First-principles data

Formula, Space group, Case, Method, Result
BaLi2O8W2, "C2/c, monoclinic", temperature: 300, hybrid DFT (HSE06), "κL,c (300 K, BTE, HSE06) 2.00 W/m·K"
Cd11In2Na, "Ibam, orthorhombic", -, DFT (r2SCAN), average volume per atom 24 Å³/atom
Zr2Nb3Co4CuSn5, I-4m2, -, hybrid DFT (HSE06), calculated E_gap 0.7 eV
AcBi2, "P21/c, monoclinic", -, r2SCAN+rVV10, net magnetization 0.0 Bohr magnetons per atom
GeK3, "P1, triclinic", -, DFT (r2SCAN), average volume per atom 58 Å³/atom
KAuO2, Pmmm, -, DFT (r2SCAN), bulk modulus K 57 GPa
ordered In1.2Ga0.8Te5, "I-4, tetragonal", -, r2SCAN+rVV10, calculated E_gap 1.2 eV
lanthanum tantalate, "Pca21, orthorhombic", -, DFT (r2SCAN), bulk modulus K 142 GPa